Pu(BH4)2 in R-3m by r2SCAN → mean on site force constant (Pu) 62 N/m, mean on site force constant (B) 471 N/m, mean on site force constant (H) 135 N/m
chalcopyrite MgSiN2 in I-42d by r2SCAN → mean on site force constant (Mg) 181 N/m, mean on site force constant (Si) 553 N/m, mean on site force constant (N) 368 N/m